{"formula": "CH3CH(CH3)OH* → CH3CH(CH3)O* + H* on Ru(0001) precovered with 9.8 CO/nm²", "case": "1.02 nm² surface supercell", "xc": "harmonic transition-state theory on optB88-vdW//rev-vdW-DF2", "remark": "the same calculation in rev-vdW-DF2 missed its lab check on clean surfaces' barriers; the barrier may be too high, as the path starts above the reactants' lowest state; may be too fast, as any rise to the separated fragments isn't counted", "log10 k_fwd (s⁻¹) at 200 °C": 3.1, "log10 k_fwd (s⁻¹) at 300 °C": 4.7, "log10 k_fwd (s⁻¹) at 400 °C": 5.9}
{"formula": "reaction Mo(N(CH3)2)4* → Mo(N(CH3)2)3* + N(CH3)2* on Mo(321) precovered with 5.4 CH3 per nm²", "case": "1.67 nm² surface supercell", "xc": "harmonic transition-state theory on RPBE//rev-vdW-DF2", "remark": "the layer rearranges into a higher form than its reference, and a lower one may exist; the search may have missed a lower arrangement of the layer; may be too fast, as any rise to the separated fragments isn't counted; the reactant is unbound in this method, so this means little", "log10 k_fwd (s⁻¹) at 200 °C": 11.9, "log10 k_fwd (s⁻¹) at 300 °C": 12.1, "log10 k_fwd (s⁻¹) at 400 °C": 12.2}
{"formula": "dissociation of adsorbed Rh(acac)(CO)2 into adsorbed Rh(acac)(CO) and CO on Rh(211) holding 11.2 B adatoms per nm²", "case": "1.78 nm² cell, acac: acetylacetonate", "xc": "harmonic transition-state theory on optB88-vdW//rev-vdW-DF2", "remark": "the same calculation in rev-vdW-DF2 missed its lab check on clean surfaces' barriers; the surface itself rearranges; may be too fast, as any rise to the separated fragments isn't counted", "log10 k_fwd (s⁻¹) at 200 °C": 11.4, "log10 k_fwd (s⁻¹) at 300 °C": 11.7, "log10 k_fwd (s⁻¹) at 400 °C": 11.9, "log10 of the reactive uptake coefficient per gas-surface collision at T = 300 °C": 0.0}
{"formula": "surface reaction IrF6_ads → IrF5_ads + F_ads on Ir(111) with 15.5 × 10¹⁴ cm⁻² of preadsorbed Zn", "case": "1.03 nm² surface supercell", "xc": "harmonic transition-state theory on optB88-vdW//rev-vdW-DF2", "remark": "the same calculation in rev-vdW-DF2 missed its lab check on clean surfaces' barriers; may be too fast, as any rise to the separated fragments isn't counted", "log10 k_fwd (s⁻¹) at 200 °C": 11.2, "log10 k_fwd (s⁻¹) at 300 °C": 11.5, "log10 k_fwd (s⁻¹) at 400 °C": 11.8, "log10 of the reactive uptake coefficient per gas-surface collision at T = 300 °C": 0.0}